Simulation summary

bare Mo(110), surface Mo atom (bonded to H and 10 Mo, and to Si of the adsorbate; level with the adsorbate-free surface's top heavy atom) beside the adsorbed product of the step SiHMe3 → SiMe3* + H*, coverage 0.89 per nm² by r2SCAN+rVV10 (remark: the product may have lower forms) -> molybdenum–hydrogen bond length 2.03 angstrom, shortest Mo–Mo bond length 2.69 angstrom, Mo-Mo bond length (max) 3.16 angstrom, molybdenum–silicon bond distance to the adsorbate 2.62 angstrom